Simulation summary

Calculations on VRuAuZn (space group F-43m) with DFT-PBEsol yield a calculated band gap of 0.00 eV.
Calculations on MnCoIrSn (space group Pmmm) with DFT-PBEsol (remark: without LO-TO splitting) yield an ω_max(Γ) of 248 cm⁻¹.
Calculations on PbSe2 (space group Pa-3) with DFT (LDA) (remark: without LO-TO splitting) yield an ω_max(Γ) of 262 cm⁻¹.
Calculations on Cs2ZnCl5 (space group P4/mmm) with DFT-HSE06 yield a calculated band gap of 0.00 eV.
Calculations on TaRuAs (space group F-43m) with PET-OMat-S (machine-learned potential) (remark: without LO-TO splitting) yield an ω_max(Γ) of 222 cm⁻¹.
Calculations on Cs2Mg2Si2O7 (space group P-31m) with PET-OMAD-S (machine-learned potential) yield a polycrystalline shear modulus in the Voigt-Reuss-Hill approximation of 58.82 GPa, a polycrystalline Young's modulus (Hill) of 149.4 GPa, an elastic tensor component C11 of 200.1 GPa, an elastic tensor component C12 of 81.03 GPa, an elastic tensor component C13 of 40.38 GPa and an elastic tensor component C33 of 250.9 GPa.
Calculations on VSi2 (space group Fddd) (constrained to the TiSi2 lattice) with AM05 yield a DOS within ~0.2 eV of E_F of 0.606 states/eV per atom.
With SevenNet-0 (machine-learned potential), we obtain for YSc3Al4Ge4 (space group Cm) an enthalpy of formation of -0.64 eV per atom.
Calculations on Hf2RuPd (space group Fm-3m) with PET-OMAD-S (machine-learned potential) yield a lowest optical-branch frequency at the BZ center (negative for an imaginary mode) of 104.6 cm⁻¹.
With HISS, we obtain for MnIr2Al (space group Fm-3m) (constrained to the MnCo2Al lattice) a magnetic moment of 1.10 μB per atom.
With DFT-r2SCAN, we obtain for V2Cr3 (space group I4/mmm) (-0.5% biaxial strain in the (110) plane) an a-axis length of 2.879 angstrom, a c of 14.38 angstrom, a density of 7.183 g/cm3, a mean nearest-neighbour (NN) spacing of 2.459 angstrom, a smallest first-neighbour distance of chromium of 2.429 angstrom and a longest Cr–neighbour distance in the first coordination sphere of 2.534 angstrom.
Calculations on L10 FePt (at p = 3 GPa) with DFT-r2SCAN yield a lowest optical-branch frequency at the BZ center (negative for an imaginary mode) of 166.8 cm⁻¹.